Simulation summary

HSE06+D3 run on tetragonal carbon diselenide (space group P4_2/mnm, tetragonal), at 2 GPa, initial structure P41212 finished: enthalpy relative to the P42/mnm structure = -1.47 meV/atom
SCAN run on orthorhombic carbon ditelluride (space group Pbcn, orthorhombic), under an applied pressure of 2 GPa (remark: doubtful: it includes the strain energy of another functional's geometry) finished: enthalpy relative to the P42/mnm structure = -43.17 meV/atom